Sr3Ir4Ga4 (I-43m) / PBEsol / ω_log (with SOC) 11.6 meV / London magnetic penetration depth of the defect-free crystal with spin-orbit coupling (SOC) 114 nm / superconducting coherence length in the clean limit, including spin-orbit coupling 206 nm / superconducting gap anisotropy on the Fermi surface including spin-orbit coupling 17 % / λep⟨(ħω)²⟩ including spin–orbit effects 105 meV²
Ir3Cu (Pm-3m) / PBEsol / ω_log (with SOC) 12.4 meV / London magnetic penetration depth of the defect-free crystal with spin-orbit coupling (SOC) 54 nm / superconducting coherence length in the clean limit, including spin-orbit coupling 16 nm / superconducting gap anisotropy on the Fermi surface including spin-orbit coupling 43 % / λep⟨(ħω)²⟩ including spin–orbit effects 218 meV²
Ta2Te (P4/nmm) / PBEsol / ω_log (with SOC) 12.1 meV / London magnetic penetration depth of the defect-free crystal with spin-orbit coupling (SOC) 101 nm / superconducting coherence length in the clean limit, including spin-orbit coupling 86 nm / superconducting gap anisotropy on the Fermi surface including spin-orbit coupling 31 % / λep⟨(ħω)²⟩ including spin–orbit effects 127 meV²
C15 HfW2 (Fd-3m) / PBEsol / ω_log (with SOC) 16.7 meV / λep⟨(ħω)²⟩ including spin–orbit effects 66 meV²